## BeGe2P2 [C2]
r2SCAN+rVV10 results
mean atomic volume: 18.4 Å³/atom

## RuAu2O5 [P1]
r²SCAN results
mean atomic volume: 20.1 Å³/atom

## Rh3Si5 [C2/m], spin-restricted
r²SCAN results
mean atomic volume: 15.0 Å³/atom

## MoTiZn2N4 [Pm]
r²SCAN results
mean atomic volume: 10.7 Å³/atom

## Cu2ZnMnAs2O8 [C2/m]
r2SCAN+U results
mean atomic volume: 11.4 Å³/atom

## MgAg2O2 [P-3m1]
r²SCAN results
mean atomic volume: 14.1 Å³/atom

## Al8Pd3CoFe4 [I4/mmm]
r2SCAN+rVV10 results
mean atomic volume: 12.9 Å³/atom

## InGe3N5 [Cc]
r²SCAN results
mean atomic volume: 13.2 Å³/atom

## CoF4 [P21/c]
r2SCAN+U results
mean atomic volume: 12.3 Å³/atom

## WCu3 [Fm-3m]
r²SCAN results
mean atomic volume: 12.6 Å³/atom

## IrFeMn [Imm2]
r²SCAN results
mean atomic volume: 13.6 Å³/atom

## Ag2GaAlO4 [Pbcn]
r²SCAN results
mean atomic volume: 11.5 Å³/atom

## Sc10Mg2Co7B16 [P6/mmm]
r²SCAN results
mean atomic volume: 11.5 Å³/atom

## PtK2O4 [I4/mmm]
r²SCAN results
mean atomic volume: 19.2 Å³/atom

## LiMn3O4 [Cmmm]
r2SCAN+U results
mean atomic volume: 10.2 Å³/atom

## Ru2VB [P63/mmc]
r²SCAN results
mean atomic volume: 12.1 Å³/atom

## YCu3Sb3 [Pmn21]
r2SCAN+rVV10 results
mean atomic volume: 20.0 Å³/atom

## Li2Al2CrO5 [C2/m]
r2SCAN+U results
mean atomic volume: 8.6 Å³/atom

## Li4As2O7 [P-1]
r²SCAN results
mean atomic volume: 11.7 Å³/atom

## ScLa3O6 [Pm], spin-restricted
r2SCAN+U results
mean atomic volume: 14.9 Å³/atom

## VLaF7 [P21/c]
r2SCAN+U+rVV10 results
mean atomic volume: 12.9 Å³/atom

## Sc3BiO6 [R3], spin-restricted
r2SCAN+rVV10 results
mean atomic volume: 12.5 Å³/atom

## Fe10CaO16 [C2221]
r2SCAN+U results
mean atomic volume: 11.2 Å³/atom

## MgSn2P2 [R-3m]
r2SCAN+rVV10 results
mean atomic volume: 22.2 Å³/atom

## GaCoFe5Ge [Pmm2]
r²SCAN results
mean atomic volume: 11.9 Å³/atom

## AgNiFeSnO5 [Pmn21]
r2SCAN+U results
mean atomic volume: 12.2 Å³/atom

## K2CuMn2S4H [Pmc21]
r²SCAN results
mean atomic volume: 21.3 Å³/atom

## Be6Cu3Co5 [P4/mmm]
PBEsol results
mean atomic volume: 9.1 Å³/atom

## Au3Sc2P4 [P-1]
r2SCAN+rVV10 results
mean atomic volume: 20.8 Å³/atom

## SbO2F [C2/c]
r²SCAN results
mean atomic volume: 12.6 Å³/atom

## InCo2Sc2 [P4/mbm]
r²SCAN results
mean atomic volume: 17.4 Å³/atom

## Nd2CoMnO6 [P21/c]
HSE06 results
mean atomic volume: 11.5 Å³/atom